DFT results

Q: What does r²SCAN give for TiVC (titanium vanadium carbide) in I-42d, no. 122?
A: The net moment is 0.00 μB per atom.